DFT results

ordered Hf₀.₅Zr₀.₅SeTe (Pm), sheet, 1 layer | optB88-vdW | cleaving energy: 0.39 J m⁻²
SnSi₂Ge₃ (112̄0) (P3m1), 6.1 Å film, hydrogen-capped | PBE | EA: 3.04 eV